Simulation summary

| Compound | Case | Theory | Remark | Result |
|---|---|---|---|---|
| α-cristobalite SiO₂(101) surface with 4.9 Si-H groups per nm² | reaction Si-H* + Hf(MeCp)2Me(OMe) → Si-Hf(MeCp)2(OMe)* + CH4 (Hf(MeCp)2Me(OMe) = methoxo(methyl)bis(methylcyclopentadienyl)hafnium), in-plane cell area 1.63 nm², pressure of the gas 10 Pa | transition-state theory on ωB97M-V//r²SCAN+rVV10 | r2SCAN+rVV10 missed its lab check on sticking probabilities; with estimated vibrations | log10 of the net rate per site in s⁻¹, ignoring competing reactions (150 °C) -20.0; log10 of the net rate per site in s⁻¹, ignoring competing reactions (250 °C) -17.0; log10 of the net rate per site in s⁻¹, ignoring competing reactions (350 °C) -14.9; log10 of the net rate per site in s⁻¹, ignoring competing reactions (450 °C) -13.4 |
| bare TiN(100) | reaction C4H3S* + H2 → thiophene + H* at a full inhibitor layer of thiophene (bound by thiophene → C4H3S* + ½ H2; 3.9 per nm²), 1.78 nm² cell | optB88-vdW//r²SCAN+rVV10 | r2SCAN+rVV10 missed its lab check on layers' densities and losses; other bonds change too | reaction energy (from the separated reactants to the separated products) 0.85 eV; desorption energy of the gaseous product 0.99 eV |
| Ru (0001), bare | (cyclopentadienyl)tris(dimethylamido)hafnium adsorbed on a full inhibitor layer of benzenethiol (bound by PhSH → C6H5S* + ½ H2; 1.9 per nm²), 1.57 nm² of surface per supercell | rev-vdW-DF2//r²SCAN+rVV10 | not checked against measurements | molecular adsorption energy (negative if bound) -0.77 eV |
| (-111) facet of monoclinic HfO₂ bearing 2.3 terminal and 2.3 bridging hydroxyl (OH) groups per square nanometer | reaction O-[C3H9Si]* + Ru(EtCp)2 → O-Ru(EtCp)* + [C3H9Si]EtCp (Ru(EtCp)2 = bis(ethylcyclopentadienyl)ruthenium) at a full inhibitor layer of (dimethylamino)trimethylsilane (bound by SiMe3(NMe2) + H* → SiC3H9* + C2H7N; 3.1 per nm²), less one molecule per cell,, 1.31 nm² of surface per supercell | rev-vdW-DF2//r²SCAN+rVV10 | not checked against measurements; from a constrained structure, not a true saddle; the reference layer relaxed to a lower form | transition-state energy (relative to the separated reactants) 3.92 eV; activation barrier (from the adsorbed state) 4.35 eV |
| W (110), bare | reaction WF6 → WF5* + F* at a full inhibitor layer of acetylacetone (enol) (bound by Hacac → C5H7O2* + ½ H2; 2.7 per nm²), less one molecule per cell,, in-plane cell area 1.48 nm², pressure of the gas 10 Pa | transition-state theory on optB88-vdW//r²SCAN+rVV10 | not checked against measurements; an unconfirmed saddle; with estimated vibrations | Arrhenius activation energy of the reaction from the adsorbed state (400 °C) 0.08 eV; log10 of the rate constant of the reaction from the adsorbed state in s⁻¹ (400 °C) 12.6; log10 of the reverse rate constant in s⁻¹ (400 °C) 1.2; log10 of the reaction probability per collision (400 °C) 0.0 |
| Cu (111), bare | reaction Co(CO)3(NO) → Co(CO)2(NO)* + CO* at a full inhibitor layer of aniline (bound by aniline → C6H6N* + ½ H2; 5.4 per nm²), less one molecule per cell,, 1.48 nm² of surface per supercell | rev-vdW-DF2//r²SCAN+rVV10 | not checked against measurements; the top may be a constrained point on the way into the layer | transition-state energy (relative to the separated reactants) 1.55 eV; activation barrier (from the adsorbed state) 1.80 eV; shift of the transition-state energy by the inhibitor (inhibited less uninhibited surface, each at its best site) 1.97 eV |